First-principles data

At the r²SCAN+rVV10 level, the reaction N-H* + BMe3 → N-BMe2* + CH4 (first ligand exchange) on β-Si3N4(0001) with 6.0 NH2 and 6.0 NH per nm² (1.50 nm² cell) shows a TS bond length of the new H-C bond of 1.38 Å, a TS bond length of the new B-N bond of 1.60 Å, a saddle-point distance R(N···H) of the bond broken in the reaction of 1.33 Å, a saddle-point distance R(B···C) of the bond broken in the reaction of 1.89 Å and a lower limit on ν_i of the TS imaginary mode of 1361 cm⁻¹.
At the r²SCAN+rVV10 level, the reaction Si-H* + InEt3 → Si-InEt2* + C2H6 (ligand exchange on a hydrogen-ended surface) on H-terminated Si(100)-(2×1) with one H per dimer atom (lateral cell size 1.18 nm²) shows a TS bond length of the new H-C bond of 1.61 Å, a TS bond length of the new In-Si bond of 2.97 Å, a saddle-point distance R(Si···H) of the bond broken in the reaction of 1.81 Å, a saddle-point distance R(In···C) of the bond broken in the reaction of 2.44 Å and a lower limit on ν_i of the TS imaginary mode of 1121 cm⁻¹.
At the r²SCAN+rVV10 level, the reaction H2O(g) + CH3* → OH* + CH4(g) (exchange with a surface group; the molecule's H atom bonds to the surface group's C atom, and the rest of the molecule stays on the surface) at a surface In atom on otherwise clean InN(10-10) surface (adjacent N-H group, surface supercell of 1.61 nm²) shows a d(H–C) at the TS (bond formed) of 1.34 Å, a transition-state interatomic distance of the O–H bond broken in the reaction of 1.33 Å, a transition-state interatomic distance of the In–C bond broken in the reaction of 2.39 Å and a minimum possible magnitude of the imaginary frequency at the saddle point of 1122 cm⁻¹.
According to r²SCAN+rVV10, the reaction O-H* + InMe3 → O-InMe2* + CH4 (first ligand exchange) on hydroxylated rutile SnO2 (110) surface with terminal and bridging OH densities of 4.7 and 4.7 nm⁻² respectively (lateral cell area of 1.29 nm²) (remark: other bonds change too; sensitive to the slab's thickness) has a d(H–C) at the TS (bond formed) of 1.55 Å, a d(In–O) at the TS (bond formed) of 2.20 Å, a transition-state interatomic distance of the O–H bond broken in the reaction of 1.15 Å, a transition-state interatomic distance of the In–C bond broken in the reaction of 2.37 Å and a minimum possible magnitude of the imaginary frequency at the saddle point of 664 cm⁻¹.
At the r²SCAN+rVV10 level, the reaction O-H* + GaMe3 → O-GaMe2* + CH4 (first ligand exchange) on hydroxylated anatase TiO2(001), with 4.7 terminal OH per nm² (1.28 nm² cell) shows a d(H–C) at the TS (bond formed) of 1.44 Å, a d(Ga–O) at the TS (bond formed) of 2.03 Å, a transition-state interatomic distance of the O–H bond broken in the reaction of 1.19 Å, a transition-state interatomic distance of the Ga–C bond broken in the reaction of 2.15 Å and a minimum possible magnitude of the imaginary frequency at the saddle point of 973 cm⁻¹.